{"compound": "Dy2Ge2O7", "space_group": "P21/c", "method": "r2SCAN", "remark": "4f levels left out", "theoretical band gap [eV]": 4.16}